- SiH2(NHtBu)2 adsorbed on fluorinated monoclinic HfO2(-111), with 18.3 F per nm², molecular adsorption, coverage 0.76 nm⁻²: ωB97M-V//r2SCAN+rVV10 (remark: not checked against measurements; the surface is metastable, as it has a lower form; a bond of the surface opens) adsorption energy (negative if bound) -1.15 eV
- indium gallium zinc oxide (ZnInGaO$_{4}$) [R3m], Na on the In site ($\mathrm{Na_{In}}$), modeled as ordered, q = -2 defects at 1E20/cm³, no phonon scattering by electrons or holes: PBEsol (partly with r2SCAN force constants) + T-matrix and Boltzmann transport (remark: the same calculation in r2SCAN missed its lab check on dopants that give free carriers; the defect's scattering is probably a little low; the change in the bonds probably reaches beyond the atoms calculated; the real, disordered material conducts heat much less well) mean phonon-defect scattering rate (0.5 THz) 0.048 ns⁻¹, mean phonon-defect scattering rate (1 THz) 0.65 ns⁻¹, mean phonon-defect scattering rate (1.5 THz) 2.7 ns⁻¹, mean phonon-defect scattering rate (2 THz) 6.0 ns⁻¹, mean phonon-defect scattering rate (3 THz) 45 ns⁻¹, mean phonon-defect scattering rate (4 THz) 55 ns⁻¹
- OH on F-functionalized α-cristobalite SiO$_{2}$(101) (4.9 F per nm²), molecular adsorption, coverage 0.61 nm⁻²: ωB97M-V//r2SCAN+rVV10 (remark: not checked against measurements) adsorption energy (negative if bound) -0.23 eV
- monoclinic HfO$_{2}$(001) slab supported on non-crystalline SiO$_{2}$, O vacancy with 2 La in place of 2 Hf beside it (charge -2; 1.0 Å into the monoclinic HfO2 from the interface; nearest its centre are La at 1.7 Å, La at 1.9 Å and O at 2.1 Å) in a stack: PBEsol on HSE06 geometries (remark: atoms' shifts narrowly missed their lab check; one small model of the interface; includes a wider rearrangement of the stack) initial-state Si 2p binding-energy shift caused by the defect (one atom 3.5 Å from the defect's centre) -0.25 eV, initial-state Hf 4f binding-energy shift caused by the defect (one atom 3.8 Å from the defect's centre) -0.84 eV, initial-state O 1s binding-energy shift caused by the defect (one atom 4.0 Å from the defect's centre) -1.15 eV, initial-state O 1s binding-energy shift caused by the defect (one atom 4.1 Å from the defect's centre, the lower in value of 2 sorts there) -0.72 eV, initial-state O 1s binding-energy shift caused by the defect (one atom 4.1 Å from the defect's centre, the higher in value of 2 sorts there) -0.37 eV, initial-state O 1s binding-energy shift caused by the defect (one atom 4.2 Å from the defect's centre) -0.41 eV
- diamond-cubic Si Σ3 (55$\bar{7}$)/($\bar{1}$$\bar{1}$3)[1$\bar{1}$0] ATGB: r2SCAN (remark: not checked against measurements) work of cleaving the perfect crystal on the boundary's planes 3.29 J/m²
- bare Ru(0001), bis(ethylcyclopentadienyl)ruthenium adsorbed on a full inhibitor layer of isopropanol (bound by iPrOH → C3H7O* + ½ H2; 3.8 per nm²), less one molecule per cell,, 1.57 nm² cell, gas at 10 Pa: transition-state theory on optB88-vdW//r2SCAN+rVV10 (remark: not checked against measurements; with estimated vibrations) log10 of the equilibrium fractional coverage by the intact molecule, ignoring reactions (250 °C) -4.9
- gaseous ZrCl3, name: zirconium trichloride: B2GP-PLYP-D3(BJ)//ωB97X-D3(BJ) (remark: not checked against measurements; a ground state's spin is unsure; spin-contaminated) adiabatic electron affinity 1.30 eV, anion vertical detachment energy 1.38 eV
- homoepitaxial Mo adatom at a close-packed step of Mo(110), Ge solute atoms sitting in every other site of the step edge: transition-state theory on RPBE with r2SCAN+rVV10's prefactor (remark: the same calculation in r2SCAN+rVV10 missed its lab check on barriers; the adatom is metastable, as it's lower once it enters or rearranges the surface; the added element's arrangement is assumed) rate per path of descending the step by a hop (25 °C) 2.8e-16 s⁻¹, rate per path of descending the step by a hop (100 °C) 1.3e-10 s⁻¹, rate per path of descending the step by a hop (250 °C) 0.00034 s⁻¹, rate per path of descending the step by a hop (400 °C) 1.3 s⁻¹
- germanium (Ge), N–H complex ($\mathrm{N_{Ge}}$–$\mathrm{H_{i}}$), most stable configuration of each charge state: HSE06 relaxation volume (charge 0) -11.2 Å³, slope of the formation energy with tensile biaxial strain in the (001) plane (charge 0) 66 meV/%, slope of the formation energy with tensile strain under uniaxial stress along [110] (charge 0, minimum over orientations) -32 meV/%, slope of the formation energy with tensile strain under uniaxial stress along [110] (charge 0, maximum over orientations) 97 meV/%
- reaction Ni(Me-amd)* → Ni* + Me-amd* on Si-terminated NiSi2(111), Me-amd: N,N'-dimethylacetamidinate: harmonic transition-state theory on rev-vdW-DF2 (remark: this method missed its lab check on barriers; a much lower path may exist) log10 of the forward rate constant in s⁻¹ (200 °C) -0.4, log10 of the forward rate constant in s⁻¹ (300 °C) 1.9, log10 of the forward rate constant in s⁻¹ (400 °C) 3.6, log10 of the backward rate constant in s⁻¹ (300 °C, per site at unit coverages) 5.9
- substrate-free Hf$_{0.5}$Zr$_{0.5}$O$_{2}$ film with a thickness of 8 cation layers, cut parallel to the (100) plane of the polar Pca21 crystal, polar axis along c, alternating Hf and Zr planes, 2 H$_{2}$O adsorbed per 26 Å² surface cell on each side: r2SCAN+rVV10 (remark: not checked against measurements) mean bond length of H2O bound to 1 cation (at the polarization's positive face) 2.31 Å, mean Bader charge of H2O bound to 1 cation (at the polarization's positive face) 0.02 e
- clean W(110), 1-octanethiol adsorbed, A = 1.48 nm² per cell: transition-state theory on rev-vdW-DF2//r2SCAN+rVV10 (remark: this method missed its lab check on desorption) Arrhenius activation energy of molecular desorption (250 °C) 2.25 eV, log10 of the rate constant of molecular desorption in s⁻¹ (150 °C) -6.7, log10 of the rate constant of molecular desorption in s⁻¹ (250 °C) -1.5, log10 of the rate constant of molecular desorption in s⁻¹ (350 °C) 1.9, log10 of the rate constant of molecular desorption in s⁻¹ (450 °C) 4.4
- the reaction (CH3)2NNH2* → CH3N(CH3)NH* + H* on N/Ti-terminated TiN(100): harmonic transition-state theory on rev-vdW-DF2 (remark: this method missed its lab check on barriers) log10 of the forward rate constant in s⁻¹ (200 °C) 6.5, log10 of the forward rate constant in s⁻¹ (300 °C) 7.5, log10 of the forward rate constant in s⁻¹ (400 °C) 8.2, log10 of the backward rate constant in s⁻¹ (300 °C, per site at unit coverages) 8.1, log10 of the reaction probability per collision from the gas (300 °C) -0.9
- an O vacancy with added F near the interface of amorphous SiO2 on amorphous InGaZnO4, 1.2 Å into the amorphous InGaZnO4 from interface 2: HISS (remark: one site in one model; not checked against measurements) binding energy (positive if bound) relative to a free F atom (charge +1 before and after) 5.77 eV, binding energy (positive if bound) relative to a free F atom (Fermi level at the CBM of amorphous InGaZnO4) 4.51 eV
- splitting of SiCl$_{3}$N(CH$_{3}$)$_{2}$* into N(CH$_{3}$)$_{2}$* and SiCl$_{3}$* on the tetragonal MoSi$_{2}$(112) surface with silicon as the outermost layer: harmonic transition-state theory on r2SCAN+rVV10//rev-vdW-DF2 (remark: the same calculation in rev-vdW-DF2 missed its lab check on barriers; a lower path, on which other bonds change too, may exist; only an estimate, as no saddle converged) log10 of the forward rate constant in s⁻¹ (200 °C) 1.2, log10 of the forward rate constant in s⁻¹ (300 °C) 3.3, log10 of the forward rate constant in s⁻¹ (400 °C) 4.9, log10 of the backward rate constant in s⁻¹ (300 °C, per site at unit coverages) -5.9, log10 of the reaction probability per collision from the gas (300 °C) -6.6
- isolated neutral Ge–Hf diatomic system, best candidate found for the electronic ground state: scalar-relativistic r2SCAN energy of the next electron configuration found above the lowest (1.1 Å apart) 0.30 eV, energy of the next electron configuration found above the lowest (1.2 Å apart) 0.24 eV, energy of the next electron configuration found above the lowest (1.3 Å apart) 0.12 eV, energy of the next electron configuration found above the lowest (1.4 Å apart) 0.04 eV, energy of the next electron configuration found above the lowest (1.5 Å apart) 0.22 eV, energy of the next electron configuration found above the lowest (1.6 Å apart) 0.27 eV
- W in place of one Ni atom 3.8 Å below the Ni-terminated δ-Ni2Si(100) surface, axes b < a < c: rev-vdW-DF2 (remark: this method missed its lab check on pure metals; the clean slab may be magnetic) substitution energy (W taken from solid W, Ni returned to ferromagnetic solid Ni) 1.86 eV
- isolated neutral P–Cd diatomic system, lowest electronic state found, unrestricted calculation: scalar-relativistic ωB97M-V (remark: unlike r2SCAN's) net number of unpaired spins (2.2 Å apart) 1